Simulation summary

ordered Cd0.6Zn0.4Te in Imm2 by DFT-PBEsol => speed of sound (shear waves, polycrystal) 1.724 km s⁻¹, Θ_D (elastic) 182.2 K
SrMg2AsP in P3m1, 1 + 1 superlattice by DFT-PBEsol => speed of sound (shear waves, polycrystal) 3.430 km s⁻¹, Θ_D (elastic) 392.8 K
Cu4Mg4AsP3 in I4mm by MACE-MPA-0 (machine-learned potential) => speed of sound (shear waves, polycrystal) 2.922 km s⁻¹, Θ_D (elastic) 389.9 K
Rb2HCl in P4/mmm by DFT (LDA) => speed of sound (shear waves, polycrystal) 1.839 km s⁻¹, Θ_D (elastic) 196.1 K
MnZnP2O7 in C2 by DFT-r2SCAN => speed of sound (shear waves, polycrystal) 3.514 km s⁻¹, Θ_D (elastic) 527.0 K
Hg6Se4TeS in Cm by DFT-PBEsol => speed of sound (shear waves, polycrystal) 1.329 km s⁻¹, Θ_D (elastic) 145.0 K
TlHg2LiSe2S2 in C2 by DFT-PBEsol => speed of sound (shear waves, polycrystal) 1.416 km s⁻¹, Θ_D (elastic) 160.1 K
InAsO4 in Cmcm by DFT (LDA) => speed of sound (shear waves, polycrystal) 2.729 km s⁻¹, Θ_D (elastic) 388.6 K
ZnCd5Se2S2Te2 in Cm by PET-MAD-S 1.6+D3(BJ) (machine-learned potential) => speed of sound (shear waves, polycrystal) 1.688 km s⁻¹, Θ_D (elastic) 186.3 K
MgHgCd2Te4 in Cm by DFT-PBEsol => speed of sound (shear waves, polycrystal) 1.482 km s⁻¹, Θ_D (elastic) 153.1 K
In3GaS2Se4 in P1 by DFT-PBEsol => speed of sound (shear waves, polycrystal) 1.716 km s⁻¹, Θ_D (elastic) 190.1 K
Co3Mn3Zr3SiGe2 in Imm2 by MACE-MPA-0 (machine-learned potential) => speed of sound (shear waves, polycrystal) 2.829 km s⁻¹, Θ_D (elastic) 390.7 K
CuNiWTa in Pmmm by DFT-PBEsol => speed of sound (shear waves, polycrystal) 2.393 km s⁻¹, Θ_D (elastic) 334.5 K
Ga3In2AgS4Se4 in P2 by PET-OMat-S (machine-learned potential) => speed of sound (shear waves, polycrystal) 1.916 km s⁻¹, Θ_D (elastic) 214.9 K
PtPdEuCaGe6 in Amm2 by PET-OMat-S (machine-learned potential) => speed of sound (shear waves, polycrystal) 1.736 km s⁻¹, Θ_D (elastic) 212.7 K
ordered MnAl1.5In0.5 in Fmmm by PET-OMat-S (machine-learned potential) => speed of sound (shear waves, polycrystal) 3.604 km s⁻¹, Θ_D (elastic) 461.3 K